Computed values

| formula | space group | theory | bulk modulus [GPa] |
|---|---|---|---|
| monoclinic Cs2TeSeS | Cc | r2SCAN+rVV10 | 16 |
| triclinic V7SbO20 | P1 | r2SCAN+rVV10 | 58 |
| BeSiSb2 | Pmma | DFT-r2SCAN | 64 |
| tetragonal MnRuAl3 | I4mm | DFT-r2SCAN | 138 |
| triclinic NaBa2CaHf3TaO12 | P1 | DFT-r2SCAN | 143 |
| Sc2AsSe | R-3m | DFT-r2SCAN | 88 |
| hexagonal Li2Nb3O6 | P63/mcm | DFT-PBEsol | 131 |
| TiNi4Be8 | I4/mmm | DFT-r2SCAN | 165 |